DFT results

compound	system	method	remark	result
otherwise H-covered Si(001)-2×1	reaction SiH2Cl2(g) → SiH2Cl* + Cl* (dissociative adsorption; SiH2Cl goes to the Ge atom and Cl to the Si atom) at the two atoms of one dimer (bare Si and bare Ge), 2.36 nm² cell	r2SCAN+rVV10	not checked against measurements	binding energy before reaction (negative if bound) -0.43 eV; reaction energy with the separated reactants as the zero of energy, to the product -2.10 eV
a-SiO₂ surface, OH coverage 4.1 nm⁻²	etch step (*O)2Si(OH)2 + H2O(g) → (*O)Si(OH)3 + *OH (H2O breaking the Si-O back bond, with a neighbouring group of the surface as the proton's relay), at a site where one Si atom starts bonded to O at 1.60, O at 1.63, O at 1.64, O at 1.64 Å, 1.45 nm² cell	RPBE//r2SCAN+rVV10	not checked against measurements; one patch of a glass that a learned potential made; one site of one small amorphous model; the surface is metastable, as it has a lower form	initial-state adsorption energy E_ads (negative values indicate binding) -0.35 eV; reaction energy with the separated reactants as the zero of energy 0.27 eV; reaction energy ΔE = E(product) − E(separated reactants), most favorable site found -0.40 eV
biaxially strained H-covered Si(001)-(2×1), ε = −3.0%	reaction Si2H6(g) + H* → SiH3* + SiH4(g) (exchange with a surface group; the molecule's Si atom gives one of its own H atoms to the leaving group, and takes the surface's) at a surface Si atom, 2.22 nm² cell	rev-vdW-DF2//r2SCAN+rVV10	not checked against measurements	binding energy before reaction (negative if bound) -0.30 eV; reaction energy after desorption of the gaseous product, relative to the separated reactants -0.31 eV; pre-desorption reaction energy, from separated reactants to adsorbed products -0.46 eV; desorption energy of the volatile product 0.16 eV
AlN(101̄0) with NH₂ on every surface Al and H on every surface N, one per atom	reaction N-AlMe(OiPr)* + NH3 → N-Al(NH2)(OiPr)* + CH4 (co-reactant's ligand exchange; following N-H* + AlMe2(OiPr) → N-AlMe(OiPr)* + CH4; the grafted Al is bonded to one N and one NH2 of the surface), 0.93 nm² cell	rev-vdW-DF2//r2SCAN+rVV10	not checked against measurements	binding energy before reaction (negative if bound) -0.38 eV; reaction energy after desorption of the gaseous product, relative to the separated reactants -0.39 eV; overall reaction energy at the best site found, separated reactants to separated products -1.07 eV; pre-desorption reaction energy, from separated reactants to adsorbed products -0.59 eV; desorption energy of the volatile product 0.20 eV
otherwise H-passivated 4H-SiC(0001̄)	reaction C3H8(g) → CH(CH3)2* + H* (dissociative adsorption) at two neighbouring top atoms (bare C and bare C), 0.98 nm² cell	RPBE//r2SCAN+rVV10	not checked against measurements	binding energy before reaction (negative if bound) 0.18 eV; reaction energy with the separated reactants as the zero of energy, to the product -1.95 eV
clean Ge(001)-2×1 at an in-plane strain of −1.5%	reaction Si2H6(g) → Si2H5* + H* (dissociative adsorption) at the two atoms of one dimer (bare Ge and bare Ge), 2.48 nm² cell	HSE06-D3(BJ)//r2SCAN+rVV10	not checked against measurements	binding energy before reaction (negative if bound) -0.76 eV; reaction energy with the separated reactants as the zero of energy, to the product -1.94 eV